DFT results

TaNb2O7F (Pmmn) by DFT-r2SCAN -> shear modulus 58 GPa, modulus of elasticity in tension 153 GPa
ZrTaCo4 (F-43m) by DFT-r2SCAN -> shear modulus 80 GPa, modulus of elasticity in tension 212 GPa
Ti3Au2ZnAl6 (P4/mmm) by r2SCAN+rVV10 -> shear modulus 82 GPa, modulus of elasticity in tension 204 GPa
TlHo2(AsO4)3 (Fddd) by r2SCAN+rVV10 -> shear modulus 56 GPa, modulus of elasticity in tension 148 GPa
GeNb6O16 (P-1) by DFT-r2SCAN -> shear modulus 61 GPa, modulus of elasticity in tension 156 GPa
Cu2Sc2O5 (Pna2_1) by r2SCAN+U+rVV10 -> shear modulus 69 GPa, modulus of elasticity in tension 181 GPa
Re3Pt9B4 (P-62m) by DFT-r2SCAN -> shear modulus 43 GPa, modulus of elasticity in tension 122 GPa
ScOs5Al7 (I4mm) by DFT-r2SCAN -> shear modulus 120 GPa, modulus of elasticity in tension 301 GPa